DFT results

Pd2PTe3 (P-3m1) by MACE-MPA-0 (machine-learned potential) (remark: without LO-TO splitting) -> top zone-centre optical mode 226 cm⁻¹
LaScAl2O6 (Imm2) by MACE-MPA-0 (machine-learned potential) (remark: without LO-TO splitting) -> top zone-centre optical mode 726 cm⁻¹
cubic CaSiO3 perovskite (Pm-3m), -1.5% uniaxial strain along [001] by HSE06 -> crystal density 4.264 g/cm^3, mean NN distance 1.923 Å, shortest center-to-vertex distance in the Si coordination polyhedron 1.758 Å, longest Si bond length in the first coordination shell 1.793 Å, average transverse strain 0.472 % [expt.: unstrained CaSiO3 (perovskite, Pm-3m): density 4.25 g/cm³]
Au5 Zn3 (No. 123), P = 5 GPa by r²SCAN+D3(BJ)+SOC -> DOS within ~0.2 eV of EF 0.220 states/eV per atom
Bi5 In1 Sr2 (No. 139), in the Ca₂InBi₅ lattice by r2SCAN -> bulk elastic modulus 53 GPa
Ba1 H1 N1 Sr1 (No. 8), (010) plane strained biaxially by -1% by r2SCAN -> longest N bond length in the first coordination shell 2.734 Å, strain component in the direction normal to (010) 0.526 %
RuSi (Pmmn) by LAK (remark: doubtful: it includes the strain energy of another functional's geometry) -> heat of formation -0.49 eV per atom [expt.: RuSi (phase not stated): formation enthalpy -84.5 kJ/mol, or -0.438 eV/atom (298 K)]
MoMn3Pd12 (P4/mmm) by PBEsol -> DOS within ~0.4 eV of EF 0.849 states/eV per atom, electron spin polarization in an energy window around EF 17.54 %, largest local spin magnetic moment μ_spin 3.885 μB